Simulation summary

| compound | symmetry | case | method | remark | net spin magnetic moment per cell [μ_B] |
|---|---|---|---|---|---|
| Fe2IrCo2NiGa2 | P-4m2 | neutral Ni-on-Ga antisite, 32-atom cell | PBEsol | doubtful | 34.85 |